First-principles data

optB88-vdW//rev-vdW-DF2 gives CH3CH2O adsorbed on Ir(111) precovered with 1.9 hfac per nm² (1.61 nm² cell, hfac: hexafluoroacetylacetonate) (remark: the same calculation in rev-vdW-DF2 missed its lab check on clean surfaces; the clean surface's cell may differ in width) a change in E_ads with respect to the pristine surface (positive = less strongly bound) of 0.02 eV.